crystal, case, method, remark, result
aminated monoclinic HfO2(001) with 3.8 × 10¹⁴ cm⁻² bridging NH2 and 3.8 × 10¹⁴ cm⁻² bridging OH, "reaction [C4H9S]* + HfCl4 → Cl* + [C4H9S]HfCl3 at a full inhibitor layer of butanethiol (bound by BuSH + NH2* → C4H9S* + NH3; 3.8 per nm²), 1.06 nm² periodic slab, gas held at 10 Pa", transition-state theory on optB88-vdW//r2SCAN+rVV10, "not checked against measurements; from a constrained structure, not a true saddle; in the adsorbed product the ligand only bridges to the surface; the constraint may raise the top; the slab has a lower form; with estimated vibrations", "log10 of the net rate per site in s⁻¹, ignoring competing reactions (150 °C) -8.5; log10 of the net rate per site in s⁻¹, ignoring competing reactions (250 °C) -7.1; log10 of the net rate per site in s⁻¹, ignoring competing reactions (350 °C) -6.1"
Si-H-terminated α-cristobalite SiO2(101) (4.9 groups/nm²), "reaction HfCp(NMe2)3 → Hf(C5H5)(NMe2)2* + NMe2* (opening one of the surface's Si-O bonds; HfCp(NMe2)3 = (cyclopentadienyl)tris(dimethylamido)hafnium), supercell area of 1.63 nm²", r2SCAN+rVV10, -, length of the new Hf-O bond in the product 1.99 Å; length of the new N-Si bond in the product 1.71 Å